Simulation summary

Formula; Symmetry; Theory; Result
Tl3Ho2TmSe6 (thallium holmium thulium selenide); C2/m; r2SCAN+rVV10; "mean Bader charge (Tl) 0.58 e; mean Bader charge (Ho) 1.88 e; mean Bader charge (Tm) 1.90 e; mean Bader charge (Se) -1.23 e"
AgPb2IrO6 (silver lead iridium oxide); R3; DFT (r2SCAN); "mean Bader charge (Ag) 0.76 e; mean Bader charge (Pb) 1.65 e; mean Bader charge (Ir) 2.07 e; mean Bader charge (O) -1.02 e"
Cs3KCd2Pb2 intermetallic; Pm; DFT (r2SCAN); "mean Bader charge (Cs) 0.65 e; mean Bader charge (K) 0.73 e; mean Bader charge (Cd) -0.26 e; mean Bader charge (Pb) -1.09 e"
SrPd4Ga6 intermetallic; P-6m2; DFT (r2SCAN); "mean Bader charge (Sr) 1.40 e; mean Bader charge (Pd) -0.84 e; mean Bader charge (Ga) 0.33 e"
MgCoSn4; I4/mcm; DFT (r2SCAN); "mean Bader charge (Mg) 1.56 e; mean Bader charge (Co) -0.45 e; mean Bader charge (Sn) -0.28 e"
Ag6OF4; Cc; DFT (r2SCAN); "mean Bader charge (Ag) 0.65 e; mean Bader charge (O) -0.94 e; mean Bader charge (F) -0.73 e"
CaMg14MnO16 (calcium magnesium manganese oxide); P4/mmm; r2SCAN+U; "mean Bader charge (Ca) 1.47 e; mean Bader charge (Mg) 1.74 e; mean Bader charge (Mn) 1.46 e; mean Bader charge (O) -1.71 e"
Co3VSe2S2; Cmm2; DFT (r2SCAN); "mean Bader charge (Co) 0.61 e; mean Bader charge (V) 1.31 e; mean Bader charge (Se) -0.70 e; mean Bader charge (S) -0.88 e"
RbLiOsCl6; P312; r2SCAN+rVV10; "mean Bader charge (Rb) 0.89 e; mean Bader charge (Li) 0.91 e; mean Bader charge (Os) 1.55 e; mean Bader charge (Cl) -0.56 e"
Pd14CuGe; Amm2; DFT (r2SCAN); "mean Bader charge (Pd) -0.06 e; mean Bader charge (Cu) 0.30 e; mean Bader charge (Ge) 0.52 e"
BiPtTe (bismuth platinum telluride); Pmn21; r2SCAN+rVV10; "mean Bader charge (Bi) 0.64 e; mean Bader charge (Pt) -0.66 e; mean Bader charge (Te) 0.02 e"
AcOsH5 (actinium osmium hydride); Cmcm; DFT (r2SCAN); "mean Bader charge (Ac) 2.07 e; mean Bader charge (Os) 0.20 e; mean Bader charge (H) -0.45 e"
LaYZnGa intermetallic; F-43m; DFT (r2SCAN); "mean Bader charge (La) 1.15 e; mean Bader charge (Y) 1.48 e; mean Bader charge (Zn) -1.06 e; mean Bader charge (Ga) -1.57 e"
Cs3UCl6; P21/c; r2SCAN+U; "mean Bader charge (Cs) 0.88 e; mean Bader charge (U) 2.13 e; mean Bader charge (Cl) -0.80 e"
Y2CuSi (yttrium copper silicide); P21/m; DFT (r2SCAN); "mean Bader charge (Y) 1.54 e; mean Bader charge (Cu) -1.28 e; mean Bader charge (Si) -1.80 e"
Li8CdTl3 intermetallic; Cm; DFT (r2SCAN); "mean Bader charge (Li) 0.85 e; mean Bader charge (Cd) -1.50 e; mean Bader charge (Tl) -1.76 e"
Pt5Ge (platinum germanide); P-1; DFT (r2SCAN); "mean Bader charge (Pt) -0.17 e; mean Bader charge (Ge) 0.87 e"
AsPS3; Ima2; r2SCAN+rVV10; "mean Bader charge (As) 0.77 e; mean Bader charge (P) 1.32 e; mean Bader charge (S) -0.70 e"
Y3Ag2Ga intermetallic; P4/mmm; DFT (r2SCAN); "mean Bader charge (Y) 1.55 e; mean Bader charge (Ag) -1.54 e; mean Bader charge (Ga) -1.58 e"
V6FePt intermetallic; Pm-3; DFT (r2SCAN); "mean Bader charge (V) 0.61 e; mean Bader charge (Fe) -1.30 e; mean Bader charge (Pt) -2.35 e"
NbFe4Al intermetallic; F-43m; DFT (r2SCAN); "mean Bader charge (Nb) 0.90 e; mean Bader charge (Fe) -0.47 e; mean Bader charge (Al) 1.00 e"
NbPt8Ga2 intermetallic; C2/m; DFT (r2SCAN); "mean Bader charge (Nb) 1.75 e; mean Bader charge (Pt) -0.45 e; mean Bader charge (Ga) 0.93 e"
BaRuIn3 intermetallic; Pm-3m; DFT (r2SCAN); "mean Bader charge (Ba) 1.13 e; mean Bader charge (Ru) -0.99 e; mean Bader charge (In) -0.05 e"
BaSrBi4 intermetallic; Pm; r2SCAN+rVV10; "mean Bader charge (Ba) 1.22 e; mean Bader charge (Sr) 1.37 e; mean Bader charge (Bi) -0.65 e"
SbTe3O8; Ia-3; DFT (r2SCAN); "mean Bader charge (Sb) 2.66 e; mean Bader charge (Te) 2.39 e; mean Bader charge (O) -1.23 e"
Ti12In3Sn intermetallic; Pmmm; DFT (r2SCAN); "mean Bader charge (Ti) 0.58 e; mean Bader charge (In) -1.70 e; mean Bader charge (Sn) -1.84 e"
Na2AgU2Se6; C2/m; r2SCAN+rVV10; "mean Bader charge (Na) 0.86 e; mean Bader charge (Ag) 0.42 e; mean Bader charge (U) 2.00 e; mean Bader charge (Se) -1.02 e"
Ba3ThTe7; Imm2; r2SCAN+rVV10; "mean Bader charge (Ba) 1.40 e; mean Bader charge (Th) 2.03 e; mean Bader charge (Te) -0.89 e"
VPd9Sb2; P4/mmm; DFT (r2SCAN); "mean Bader charge (V) 1.26 e; mean Bader charge (Pd) -0.28 e; mean Bader charge (Sb) 0.62 e"
Np2H2BrCl3; Pm; r2SCAN+rVV10; "mean Bader charge (Np) 1.94 e; mean Bader charge (H) -0.58 e; mean Bader charge (Br) -0.63 e; mean Bader charge (Cl) -0.70 e"
Pu2Pt intermetallic; Pnma; DFT (r2SCAN); "mean Bader charge (Pu) 0.94 e; mean Bader charge (Pt) -1.89 e"
CeHg2In3Cl6 (cerium mercury indium chloride); C2/m; r2SCAN+U; "mean Bader charge (Ce) 2.09 e; mean Bader charge (Hg) -0.07 e; mean Bader charge (In) 0.82 e; mean Bader charge (Cl) -0.73 e"